Computed values

With DFT (PBEsol), we obtain for SnSi4C5 (space group I-4m2) (remark: doubtful) a harmonic average of the effective mass of holes over crystal directions of 0.524 m₀.

With PBEsol on HSE06 bands + spin-orbit coupling, we obtain for trigonal AlB$_{2}$N$_{3}$ (space group P3m1, no. 156) (at 4.5 GPa) an electron mobility (directional average, 300 K) of 364.9 cm2/V·s, a μ$_{e}$ in the basal plane at 300 K of 306.5 cm2/V·s, a c-axis electron mobility at 300 K of 481.6 cm2/V·s, a one-third of the trace of the hole mobility tensor at 300 K of 40.39 cm2/V·s, a mobility of holes parallel to the basal plane at T = 300 K of 56.23 cm2/V·s and a hole drift mobility μ$_{p}$ (∥ c, T = 300 K) of 8.720 cm2/V·s.

Calculations on rhombohedral AuAgCl$_{6}$ (space group R$\bar{3}$, no. 148) with HISS yield a calculated minimum vertical band gap of 2.222 eV.

Calculations on cubic GaAl$_{6}$BN$_{8}$ (space group F$\bar{4}$3m, no. 216) (at 4.5 GPa) with hybrid DFT (HSE06) yield a calculated minimum vertical band gap of 4.506 eV.